Simulation summary

[r²SCAN-D4//ωB97X-D3(BJ)] reaction SiFBr2(g) → SiFBr(g) + Br(g) (remark: not checked against measurements): bond dissociation energy at 0 K = 2.42 eV
[PBE0-D3(BJ)//ωB97X-D3(BJ)] the gas-phase dissociation BeMe2 → BeMe + CH3 (remark: not checked against measurements): bond dissociation energy at 0 K = 3.85 eV
[CCSD(T)//ωB97X-D3(BJ)] reaction CrCl2(g) → CrCl(g) + Cl(g) (remark: not checked against measurements): bond dissociation energy at 0 K = 3.93 eV
[B2GP-PLYP-D3(BJ)//ωB97X-D3(BJ)] the gas-phase dissociation CuCl(NMe3) → Cu(NMe3) + Cl (remark: not checked against measurements): bond dissociation energy at 0 K = 5.03 eV
[r²SCAN-D4//ωB97X-D3(BJ)] the gas-phase dissociation Ti(CH2SiMe3)Cl3 → TiCl3 + CH2SiMe3 (remark: not checked against measurements): bond dissociation energy at 0 K = 2.46 eV
[PBE0-D3(BJ)//ωB97X-D3(BJ)] loss of OH from RhO(OH)2 to give RhO(OH) in the gas phase (remark: not checked against measurements): bond dissociation energy at 0 K = 2.99 eV
[ωB97M-V//ωB97X-D3(BJ)] reaction NiI(NH2)(g) → Ni(NH2)(g) + I(g) (remark: not checked against measurements): bond dissociation energy at 0 K = 2.90 eV
[B2GP-PLYP-D3(BJ)//ωB97X-D3(BJ)] gas-phase dissociation RhCp(CO)(CNMe) → RhCp(CNMe) + CO, CNMe: methyl isocyanide (remark: not checked against measurements; a ground state's spin is unsure): bond dissociation energy at 0 K = 2.83 eV
[CCSD(T)//ωB97X-D3(BJ)] gas-phase dissociation ZrCpCl → ZrCl + Cp (remark: not checked against measurements; a ground state's spin is unsure): bond dissociation energy at 0 K = 5.22 eV
[CCSD(T)//ωB97X-D3(BJ)] reaction RuOBr(g) → RuBr(g) + O(g) (remark: not checked against measurements; some of this molecule's thresholds have a large triples correction; a ground state's spin is unsure): bond dissociation energy at 0 K = 4.75 eV
[B2GP-PLYP-D3(BJ)//ωB97X-D3(BJ)] reaction LaHCl2(g) → LaCl2(g) + H(g) (remark: not checked against measurements): bond dissociation energy at 0 K = 2.73 eV
[PBE0-D3(BJ)//ωB97X-D3(BJ)] gas-phase dissociation Te(iPr) → Te + iPr (remark: not checked against measurements; a structure keeps a stray imaginary mode): bond dissociation energy at 0 K = 2.06 eV
[r²SCAN-D4//ωB97X-D3(BJ)] the gas-phase dissociation POI → PO + I (remark: not checked against measurements): bond dissociation energy at 0 K = 2.47 eV
[r²SCAN-D4//ωB97X-D3(BJ)] the gas-phase dissociation EtOH → OEt + H, parent molecule: ethanol (remark: not checked against measurements; a structure keeps a stray imaginary mode): bond dissociation energy at 0 K = 4.12 eV
[PBE0-D3(BJ)//ωB97X-D3(BJ)] gas-phase dissociation AcOtBu → (CH3)3COC(O)CH2 + H, parent molecule: tert-butyl acetate (remark: not checked against measurements): bond dissociation energy at 0 K = 4.04 eV
[CCSD(T)//ωB97X-D3(BJ)] reaction BHF2(g) → BF2(g) + H(g) (remark: not checked against measurements): bond dissociation energy at 0 K = 4.64 eV
[B2GP-PLYP-D3(BJ)//ωB97X-D3(BJ)] loss of PH3 from Ru(CO)(PH3) to give Ru(CO) in the gas phase (remark: not checked against measurements; a ground state's spin is unsure): bond dissociation energy at 0 K = 1.38 eV
[PBE0-D3(BJ)//ωB97X-D3(BJ)] gas-phase dissociation SiH2(NsBu2) → SiH2 + NsBu2 (remark: not checked against measurements): bond dissociation energy at 0 K = 2.98 eV
[B2GP-PLYP-D3(BJ)//ωB97X-D3(BJ)] loss of CF3 from GeH3(CF3) to give GeH3 in the gas phase (remark: not checked against measurements): bond dissociation energy at 0 K = 3.24 eV
[ωB97M-V//ωB97X-D3(BJ)] reaction SiOF(g) → SiF(g) + O(g) (remark: not checked against measurements): bond dissociation energy at 0 K = 5.60 eV
[PBE0-D3(BJ)//ωB97X-D3(BJ)] gas-phase dissociation MoO2Cl(OEt) → MoO2Cl + OEt (remark: not checked against measurements; a structure keeps a stray imaginary mode): bond dissociation energy at 0 K = 4.07 eV
[B2GP-PLYP-D3(BJ)//ωB97X-D3(BJ)] gas-phase dissociation GeHEt3 → GeEt3 + H (remark: not checked against measurements): bond dissociation energy at 0 K = 3.55 eV
[ωB97M-V//ωB97X-D3(BJ)] gas-phase dissociation InMe3(OMe2) → InMe2(OMe2) + CH3 (remark: not checked against measurements): bond dissociation energy at 0 K = 2.86 eV
[ωB97M-V//ωB97X-D3(BJ)] the gas-phase dissociation IrFCl2 → IrFCl + Cl (remark: not checked against measurements): bond dissociation energy at 0 K = 2.42 eV
[r²SCAN-D4//ωB97X-D3(BJ)] reaction InFBr2(g) → InBr2(g) + F(g) (remark: not checked against measurements): bond dissociation energy at 0 K = 4.40 eV
[r²SCAN-D4//ωB97X-D3(BJ)] gas-phase dissociation GaMe(SiMe3) → Ga(SiMe3) + CH3 (remark: not checked against measurements): bond dissociation energy at 0 K = 1.87 eV
[r²SCAN-D4//ωB97X-D3(BJ)] gas-phase dissociation Ir(EtCp) → Ir + EtCp (remark: not checked against measurements; includes a large, rough spin-orbit shift): bond dissociation energy at 0 K = 3.07 eV
[PBE0-D3(BJ)//ωB97X-D3(BJ)] gas-phase dissociation SH(NEt2) → S(NEt2) + H (remark: not checked against measurements): bond dissociation energy at 0 K = 2.77 eV
[ωB97M-V//ωB97X-D3(BJ)] loss of GeH3 from Ta(GeH3)Cl4 to give TaCl4 in the gas phase (remark: not checked against measurements): bond dissociation energy at 0 K = 1.69 eV
[B2GP-PLYP-D3(BJ)//ωB97X-D3(BJ)] gas-phase dissociation Cu(NH2)(acac) → Cu(NH2) + acac, acac: acetylacetonato (remark: not checked against measurements): bond dissociation energy at 0 K = 2.65 eV
[CCSD(T)//ωB97X-D3(BJ)] gas-phase dissociation ScCp → Sc + Cp (remark: not checked against measurements): bond dissociation energy at 0 K = 3.61 eV
[PBE0-D3(BJ)//ωB97X-D3(BJ)] reaction AsHBr(g) → AsBr(g) + H(g) (remark: not checked against measurements): bond dissociation energy at 0 K = 2.68 eV